DFT results

| formula | symmetry | system | method | result |
|---|---|---|---|---|
| SrCaF₄ | P4/nmm | 2 + 2 superlattice | r2SCAN | volume 14.8 Å3/atom |
| VPdPt4 | C2/m | - | OFR2 | N(E) within ~0.4 eV of EF 1.083 states/eV per atom |
| Ta3Nb3GaPt | R3 | 1 + 1 superlattice | PET-OMAD-S (machine-learned potential) | incompressibility 184 GPa |
| ScTaN2 | R3m | - | PBEsol | E_form -1.74 eV per atom |